Computed values

Within r2SCAN+rVV10//rev-vdW-DF2, the reaction SiH2Cl2* → SiHCl2* + H* on Si-terminated PtSi(011) (axes b < a < c) precovered with 17.7 Pt per nm² (1.58 nm² cell) (remark: the same calculation in rev-vdW-DF2 missed its lab check on clean surfaces' barriers; an adsorbed state may be short-lived; it may split as it lands) is found to have an activation barrier relative to the adsorbed reactant of 0.03 eV.
Within LAK on r2SCAN geometries, an O atom (bonded to 1 In, 1 Ga and 1 Zn; 3.14 Å from the defect) at an O vacancy with one H 2.4 Å away (charge -1; as H on metal; the missing O was bonded to 2 In, 1 Ga and 1 Zn; the metals nearest to the vacant site are In at 1.7 Å, Ga at 1.9 Å, Zn at 2.3 Å, In at 2.6 Å and Zn at 3.4 Å) in a-In–Ga–Zn–O with cation ratio In:Ga:Zn = 1:3:6 (remark: such values missed their lab check; a learned potential made the glass; it may ionize in a larger cell; metals trap two of the electrons, and in HSE06 such forms are almost never as stable as charge +1) is found to have an electric quadrupole coupling constant C_Q of the O-17 nucleus of 5.78 MHz.
Within harmonic transition-state theory on RPBE//rev-vdW-DF2, the surface reaction NH2N_ads → NH2_ads + N_ads on single-crystal Pt(111) is found to have a log10(k_f/s⁻¹) at 200 °C of 2.3, a log10(k_f/s⁻¹) at 300 °C of 4.2, a log10(k_f/s⁻¹) at 400 °C of 5.5 and a log10 k_b (s⁻¹ per site, unit coverages) at 300 °C of 1.4.
a shorted capacitor of wurtzite Al0.67Sc0.33N (0001) on Al(111) and under Ru(0001) (8 cation planes thick, ordered alloy with zigzag chains of the rarer cation, fcc Al and hcp Ru strained to fit the film, abrupt single-domain model) was studied in r2SCAN+rVV10 (remark: not checked against measurements), where its lower principal strain of the bottom electrode to fit the film (positive if tensile) equals 0.0 %, its higher principal strain of the bottom electrode to fit the film (positive if tensile) equals 0.5 %, its lower principal strain of the top electrode to fit the film (positive if tensile) equals 0.3 % and its higher principal strain of the top electrode to fit the film (positive if tensile) equals 0.8 %.
The point defect Mo_i in zinc-blende ZnS was studied in DD-RSH-CAM (remark: a lower state may be missing; this method missed its lab check on levels), where its 0–0 transition energy for hole capture starting from charge state +1 equals 2.19 eV, its lattice relaxation energy for hole capture by the +1 charge state equals 0.34 eV, its ⟨ħω⟩ (h⁺ capture, initial q = +1) equals 33 meV, its lower bound on the Huang–Rhys factor S for hole capture in charge state +1 equals 10.4, its classical hole capture barrier from the configuration coordinate diagram (initial charge +1) equals 2.52 eV and its vertical emission energy for radiative hole capture by the +1 state equals 1.85 eV.
BaSnO3 (Pm-3m) (cubic perovskite structure, in tension along [111], other stresses relaxed) was studied in DFT-PBEsol (remark: not checked against measurements; in r2SCAN an instability sets in before the peak), where its nominal tensile strain at the stress maximum equals 32.5 %.
A surface Co atom (bonded to 9 Co, and to B of the adsorbate; level with the adsorbate-free surface's top heavy atom) beside the adsorbed product of the step BH3 → BH2* + H* on clean Co(0001) surface (adsorption density 1.19 nm⁻²) was studied in r2SCAN ΔSCF on r2SCAN+rVV10 geometries (remark: its lab check passed, but had no case like this; its calibration, in a metal, may not carry over; the product may have lower forms; about the mean of a spin-split line), where its Co 2p3/2 core-level binding energy (CLBE, Fermi-level reference, aligned to one measured peak) equals 778.38 eV.
One H2 molecule in amorphous phase of GeO2 (at the minimum-energy site of one simulation cell, centre 2.89 Å from the closest atom of the guest-free glass, closest contact H···O = 2.75 Å) was studied in PBE0-D3(BJ) on r2SCAN+rVV10 geometries (remark: not checked against measurements; a learned potential made the glass), where its gas insertion energy E_ins (w.r.t. the free gas, negative for binding) equals -0.15 eV.